Computed values

YPdCd (P-62m) by TM → calculated band gap 0.00 eV
KAuSe2O8 (P-1) by DFT-PBEsol → static dielectric constant 5.3